With ωB97M-V/SMD//B3LYP-D4, we obtain for the aqueous Si(SiH₃)₃–Br + H2O reaction (Si–Br cleavage, cluster model of Si following a halogen etch) (2 further explicit waters, in pure water, associative path) (remark: this method missed its lab check; no saddle was found, so a constrained structure stands in for it) a relative electronic energy of TS1 (Si–O bond forming, separated reactants = 0) of -23.2 kJ/mol.
With PBEsol ΔSCF on r2SCAN geometries, we obtain for an Al_{Zr}-F_{O} pair in ordered Hf₀.₅Zr₀.₅O₂ in Pc (polar orthorhombic phase, Hf and Zr in alternate (001) planes, charge -2, on the O site with 2 Zr at 2.04 to 2.16 Å and 1 Hf at 2.13 Å, atom: Zr with 6 O at 2.07 to 2.51 Å and 1 F at 2.47 Å, 2.5 Å from the defect) (remark: such values missed their lab check, which had only other elements) a ΔE_B(Zr 3d) relative to the perfect crystal of -1.90 eV.
With r2SCAN+rVV10 with PBEsol's Born charges and ε∞, we obtain for perovskite BaZrO3 with 1 Ba vacancy and 1 O vacancy in 8 formula units (lowest arrangement found, stress-free, space group Amm2, pseudocubic axes a ≤ b ≤ c, single domain at 0 K and fixed strain) (remark: this method missed its lab check) a lowest principal static dielectric constant of 33.1, a middle eigenvalue of ε_static of 35.2 and a max. principal static k-value of 36.2.
Calculations on an O atom (bonded to 3 Ga; 3.60 Å from the defect) at interstitial H (charge +1; as a hydroxyl; nearest metals Ga at 2.4 Å, Zn at 2.5 Å, Zn at 2.5 Å, Ga at 2.6 Å and Ga at 2.8 Å) in amorphous gallium zinc oxide with an atomic Ga:Zn ratio of 5:1 with HSE06 on r2SCAN geometries (remark: such values missed their lab check; a learned potential made the glass) yield a ¹⁷O quadrupole coupling C_Q (eQV_zz/h) of 5.27 MHz.
With G0W0@ωB97X-D3(BJ)//ωB97X-D3(BJ), we obtain for gaseous SnFCl (name: chlorofluorotin) an electron binding energy of occupied level 1, numbered downward from the highest with degenerate levels taken together of 10.7 eV.
With r²SCAN, we obtain for an O atom (bonded to 1 Ga and 2 Zn; to 1 Ga and 3 Zn without the defect; 3.07 Å from the defect) at an O vacancy (charge +2; the missing O was bonded to 1 Ga and 3 Zn; nearest metals Ga at 2.2 Å, Zn at 2.7 Å, Zn at 2.8 Å, Zn at 2.8 Å and Zn at 3.1 Å) in amorphous Ga-Zn oxide (Ga:Zn = 1:1) (remark: not checked against measurements; a learned potential made the glass; includes a lasting rearrangement of the glass; without the cell's charged background, about 0.2 eV higher per unit of positive charge; with the core hole its sign may differ) an initial-state oxygen 1s core-electron binding energy minus its mean value in the film without defects of 0.01 eV and an O 1s BE shift (initial state only, same atom, defective minus pristine) of -0.07 eV.
Calculations on Si diffusing by the vacancy mechanism in RuTi in Pm3̄m (on Ru's site, paired with a vacancy of Ru) with RPBE on r2SCAN geometries (remark: the same calculation in r2SCAN missed its lab check; a structure wasn't relaxed in its final electronic state; an upper bound) yield a Q at fixed vacancy concentration of 3.54 eV.
With rev-vdW-DF2, we obtain for the reaction chd* → cyclo[CH2CHCHCHCHCH]* + H* on Rh(111) precovered with 2.5 Me-amd per nm² (1.57 nm² cell, Me-amd: N,N'-dimethylacetamidinate, chd: 1,3-cyclohexadiene) (remark: this method missed its lab check on clean surfaces' barriers) an energy barrier for the surface reaction from the adsorbed initial state of 0.33 eV.